DFT results

[hybrid DFT (HSE06)] monoclinic Cu2GeTeS2 in Cc, no. 9: calculated Eg^dir = 1.25 eV, calculated band-gap energy (incl. SOC) = 1.14 eV
[hybrid DFT (HSE06)] Na3OI in Pm-3m: calculated Eg^dir = 3.48 eV
[hybrid DFT (HSE06)] KH2PO3S in Cm: calculated Eg^dir = 6.05 eV
[hybrid DFT (HSE06)] tetragonal ordered CdTe0.2S0.8 in I-4m2, no. 119: calculated Eg^dir = 1.43 eV, calculated band-gap energy (incl. SOC) = 1.21 eV; vs experimental value: CdTe0.2S0.8 (alloy, wurtzite, P63mc): optical gap = 2.0 eV (film, direct allowed transition, optical transmission)